Mo [Im-3m], ordered alloy with Se on 1 of 16 Mo sites, neutral Mo15Se cell of symmetry Pm-3m
functional: RPBE
average lattice constant a (per host unit cell): 3.176 angstrom

W (tungsten) [Im-3m, cubic], ordered alloy formed by replacing 1 out of every 16 W atoms with Hf, W15Hf (Pm-3m), neutral cell
functional: GGA-PBEsol
average lattice constant a (per host unit cell): 3.167 angstrom